DFT results

r²SCAN predicts that orthorhombic SnGa6Zn3 (space group Cmc21) has a DOS at EF of 0.33 per eV per atom.
r²SCAN gives Ti3Ru5P4 (space group Pm) a DOS at EF of 0.52 per eV per atom.
r²SCAN gives BaCaAu2In (space group I-4m2) a DOS at EF of 0.55 per eV per atom.
r²SCAN gives orthorhombic RhTaGe (space group Pnma) a DOS at EF of 0.17 per eV per atom.
r²SCAN predicts that V4MnFe3 (space group P4/mmm) has a DOS at EF of 0.53 per eV per atom.
r²SCAN gives Rh2CrGa (space group P4/mmm) a DOS at EF of 0.54 per eV per atom.
r²SCAN gives Co2Ta9Se6 (space group P-62m) a DOS at EF of 0.42 per eV per atom.
r²SCAN gives tetragonal GaSc2YO (space group P4/mmm) a DOS at EF of 0.67 per eV per atom.
r²SCAN gives ZrS (space group P63/mmc) a DOS at EF of 0.42 per eV per atom.
r²SCAN gives Ag5Au3 (space group Cmmm) a DOS at EF of 0.24 per eV per atom.
r²SCAN predicts that MgNiCu2 (space group I4/mmm) has a DOS at EF of 0.40 per eV per atom.
r²SCAN predicts that La2Ni7P4 (space group Pmn21) has a DOS at EF of 0.53 per eV per atom.
r²SCAN+rVV10 predicts that trigonal Ni3CaSr (space group P3m1) has a DOS at EF of 0.66 per eV per atom.
r²SCAN gives La12Rh6In (space group Im-3) a DOS at EF of 0.93 per eV per atom.
r²SCAN predicts that orthorhombic In3AgY2 (space group Fmmm) has a DOS at EF of 0.52 per eV per atom.
r²SCAN predicts that monoclinic Ga5Zn5Ag2 (space group C2/m) has a DOS at EF of 0.31 per eV per atom.
r²SCAN gives tetragonal AgPd2Mg (space group P4/mmm) a DOS at EF of 0.26 per eV per atom.
r²SCAN predicts that tetragonal ZnPtPd (space group I4mm) has a DOS at EF of 0.35 per eV per atom.
r²SCAN gives Cu2Ag3 (space group C2/m) a DOS at EF of 0.28 per eV per atom.
r²SCAN gives Ti2Co3Ni3 (space group Pmmm) a DOS at EF of 0.32 per eV per atom.
r²SCAN gives V5W5Si6 (space group Cm) a DOS at EF of 0.63 per eV per atom.
r²SCAN predicts that tetragonal Rh4Sc5Si10 (space group P4/mbm) has a DOS at EF of 0.39 per eV per atom.
r²SCAN predicts that cubic Ba2PdCmO6 (space group Fm-3m) has a DOS at EF of 0.27 per eV per atom.
r²SCAN predicts that cubic IrMgSb (space group F-43m) has a DOS at EF of 0.57 per eV per atom.